Calculated properties

Pt$_{2}$CuAl intermetallic (space group P4/mmm), In at the Pt position (In$_{Pt}$), site fraction 1/16 by DFT-r2SCAN => unit-cell parameter a 3.951 Å, lattice parameter c 3.580 Å, average distance from the dopant site to its 12 nearest neighbors 2.765 Å, change in cell volume per atom 1.604 %
AlB$_{2}$P$_{3}$ (space group Pmm2), Ge at the Al position (Ge$_{Al}$), site fraction 1/8 by DFT-r2SCAN => unit-cell parameter a 3.383 Å, b-axis lattice constant 10.43 Å, lattice parameter c 4.890 Å, average distance from the dopant site to its 4 nearest neighbors 2.280 Å, change in cell volume per atom -0.447 %
HgGaTeI, neutral Ga-on-Te antisite (Ga$_{Te}$) in a sheet, supercell of 36 atoms by DFT-PBEsol => net magnetic moment of the simulation cell (spin only) 0.994 μ_B, largest atomic spin magnetic moment 0.123 μ_B
hexagonal TbH$_{3}$O$_{3}$, (0001) surface, 3.5 Å slab by DFT-HSE06 => largest atomic spin magnetic moment 5.881 μ_B
Pd$_{2}$Te$_{2}$SeS, nanosheet by rVV10 (remark: doubtful) => work function 6.1 eV
Ru7Ir5 (space group P3m1), Ni substituting for Ru (site 3 of 7), 14.3% Ni by DFT-r2SCAN => unit-cell parameter a 2.712 Å, lattice parameter c 25.62 Å, average distance from the dopant site to its 12 nearest neighbors 2.634 Å, change in cell volume per atom -1.423 %
Hf2Zr2TaS10 (space group P-3m1), neutral H interstitial, 45-atom cell, from the pure elements by HSE06+D3(BJ) (remark: doubtful: it includes the strain energy of another functional's geometry) => formation energy E$_{f}$ 1.0 eV
Rb$_{2}$LiAsO$_{4}$ (space group Cmc2$_{1}$), F at the O position (F$_{O}$) (site 3 of 3), site fraction 1/24 by r²SCAN+rVV10 => computed highest occupied to lowest unoccupied eigenvalue gap 1.348 eV